{"compound": "CaNi₅Al₇", "space_group": "Imm2", "system": "neutral antisite Al on the Ni sublattice (next to 6 Al and 4 Ni), supercell size: 26 atoms", "method": "r²SCAN", "density of states within about 0.4 eV of the Fermi level [states/eV per atom]": 0.378}
{"compound": "Ni₂Si", "space_group": "Pmmn", "system": "neutral antisite Ni on the Si sublattice, supercell size: 36 atoms", "method": "HSE03", "density of states within about 0.4 eV of the Fermi level [states/eV per atom]": 0.428}
{"compound": "ZrNi2Si2", "space_group": "P4/nmm", "system": "W substituting for Zr, 1 in 8", "method": "HSE06", "density of states within about 0.4 eV of the Fermi level [states/eV per atom]": 0.313}
{"compound": "Co₆Ni₇Cu", "space_group": "P3m1", "method": "PBEsol", "density of states within about 0.4 eV of the Fermi level [states/eV per atom]": 1.133, "spin polarisation near the Fermi level [%]": -61.98, "largest spin moment on one atom [μB]": 1.712}
{"compound": "Sc₈Pt₆SnGe", "space_group": "Fmm2", "method": "TM", "density of states within about 0.4 eV of the Fermi level [states/eV per atom]": 0.670, "energy of mixing from Sc4Pt3Ge and Sc4Pt3Sn in the Pmm2 structure [meV/atom]": 5.198}
{"compound": "Nb₄TaAlMo₂", "space_group": "P4/mmm", "method": "LDA", "density of states within about 0.4 eV of the Fermi level [states/eV per atom]": 0.817}
{"compound": "PtCuAl₆", "space_group": "Pmmm", "system": "Cd substituting for Al (site 1 of 3), site fraction 1/24", "method": "HSE06", "density of states within about 0.4 eV of the Fermi level [states/eV per atom]": 0.317}
{"compound": "1T-VS₂", "space_group": "P3̄m1", "system": "F substituting for S, x_F = 5.56%", "method": "optPBE-vdW", "remark": "doubtful: the cells may differ in a second way, such as a distortion that only some of them made, so their differences needn't come from the stated change", "density of states within about 0.4 eV of the Fermi level [states/eV per atom]": 0.547, "spin polarisation near the Fermi level [%]": -1.53, "net spin moment of the cell [μB]": 7.627, "largest spin moment on one atom [μB]": 0.930}